First-principles data

r2SCAN run on Cl6 Hg1 Rb1 Tl1 (space group P312) finished: average volume per atom = 32.8 Å^3/atom
vdW-DF2 run on O6 Pd1 Sb2 Sr1 (space group R3) (remark: doubtful: the cell is unstable against strain in DFT) finished: C11 = 70.42 GPa, C12 = 55.99 GPa, C13 = 13.34 GPa, C33 = 33.72 GPa, C44 = 10.15 GPa
r2SCAN run on C2 Co4 Fe1 Ru1 Sc2 (space group I4/mmm) finished: average volume per atom = 11.6 Å^3/atom
HSE06 run on Ag1 Al1 Mg1 Se3 (space group Cm), -3% strain applied along the [010] axis finished: calculated minimum direct band gap = 1.905 eV, directionally averaged hole effective mass (harmonic mean) = 0.834 mₑ, strain energy = 4.199 meV per atom, uniaxial normal stress (compression negative) = -1.782 GPa
r2SCAN run on Cu2 O3 Sr1 (space group Pmmn) finished: calculated energy band gap = 0.00 eV
HSE06 run on Al2 As2 In3 Sb3 (space group Cm), -1% (001) biaxial strain finished: calculated energy band gap = 0.83 eV
LDA run on calcium orthostannate (Ca2SnO4) (space group Pnma) (remark: doubtful: it includes the strain energy of another functional's geometry) finished: E_form = -2.83 eV atom⁻¹
PBEsol+D3(BJ) run on Cd1 Hg1 Mg1 S4 Zn1 (space group Cm) finished: calculated energy band gap = 1.14 eV
MACE-MPA-0 (machine-learned potential) run on Cu3 Pt1 (space group Pm-3m), +3% strain applied along the [110] axis finished: average volume per atom = 13.1 Å^3/atom
EAM (force field) run on Pd1 Pt2 Ta3 (space group P4/mmm) (remark: doubtful: it relaxed to a cell whose proportions differ from the given one's by over 8%) finished: softest optical mode frequency at q = 0 (negative if unstable) = 34.76 cm⁻¹
r2SCAN run on C8H4Cr2Se8P2 (space group Cmce) (remark: doubtful: it includes the strain energy of another functional's geometry) finished: E_form = 0.64 eV atom⁻¹
HSE06 run on Au4 Ba3 La1 (space group P4/mmm) finished: average DOS within approximately ±0.2 eV of the Fermi level = 0.606 states/eV per atom